{"formula": "V₃CrSe₈", "sg": "R3̄m", "case": "atomically thin sheet, 2 layers", "xc": "HSE06", "remark": "doubtful: the cells may be in different spin or electronic states, so their differences needn't come from the stated change", "net magnetic moment μ [μ_B/atom]": 0.46}
{"formula": "rutile IrO₂", "case": "scandium substituting for iridium, 1 in 8", "xc": "r2SCAN", "energy of substitution [eV]": -6.63}
{"formula": "Pt₆Ni₅Si", "sg": "C2/m", "case": "silver substituting for nickel (site 3 of 3), 1 in 15", "xc": "r2SCAN", "remark": "doubtful: the run may have ended in a false, metastable or unconverged electronic or spin state", "energy of substitution [eV]": 0.81}
{"formula": "SrPd₆Si₄", "sg": "P6̄m2", "case": "neutral oxygen at an interstitial site, 33-atom cell", "xc": "BEEF-vdW", "electronic density of states near the Fermi level (within about 0.4 eV) [states/eV per atom]": 0.366}
{"formula": "marcasite-type NiSe2", "sg": "Pnnm", "case": "(001) surface, 5.4 Å film", "xc": "LDA", "electronic density of states near the Fermi level (within about 0.2 eV) [states/eV per atom]": 0.579}
{"formula": "Ti₈Ta(110) surface", "sg": "I4/mmm", "case": "12.2 Å film", "xc": "HSEsol", "electronic density of states near the Fermi level (within about 0.2 eV) [states/eV per atom]": 1.487}
{"formula": "VNiP", "sg": "P-62m", "case": "neutral Ni vacancy, 27-atom cell, from the pure elements", "xc": "LDA", "remark": "doubtful: it includes the strain energy of another functional's geometry", "defect formation enthalpy ΔH_f [eV]": 1.53}
{"formula": "Cu₂HfSe₂Te(110) surface", "sg": "C2/m", "case": "7.7 Å film", "xc": "r2SCAN", "surface formation energy [J m-2]": 0.52}
{"formula": "RuTlTeO₆", "sg": "P312", "case": "neutral copper at an interstitial site, 27-atom cell", "xc": "PBEsol", "max. displacement of host atoms [Å]": 0.137}
{"formula": "LaPdIn₂(001) surface", "sg": "Cmcm", "case": "14.9 Å film", "xc": "r2SCAN", "avg. NN distance r_NN [Å]": 2.872, "extent of the slab's atomic coordinates along the surface normal [Å]": 13.96, "smallest interatomic separation [Å]": 2.760}
{"formula": "NbW₃Se₇Te", "sg": "P3m1", "case": "antimony substituting for tungsten (site 1 of 3), 1 in 9", "xc": "HSE06+D3(BJ)", "electronic density of states near the Fermi level (within about 0.4 eV) [states/eV per atom]": 0.250}
{"formula": "MgAu2Al", "sg": "I4/mmm", "xc": "HSE06", "calculated band gap E_g [eV]": 0.00}
{"formula": "Y7RuI12", "sg": "R-3", "case": "Br substituting for I (site 1 of 2), 1 in 24", "xc": "rMS-RPBEl", "remark": "doubtful: it includes the strain energy of another functional's geometry", "energy of substitution [eV]": -0.46}
{"formula": "MAX-phase V₂GaC", "xc": "PBEsol", "electronic density of states near the Fermi level (within about 0.4 eV) [states/eV per atom]": 0.561}
{"formula": "Ba₂Pt₂Al(112̄0) surface", "sg": "R3̄m", "case": "6.5 Å film", "xc": "HSE06", "calculated band gap E_g [eV]": 0.00}
{"formula": "In₃AlSe₃S", "sg": "P1", "xc": "optB88-vdW", "calculated band gap E_g [eV]": 0.92}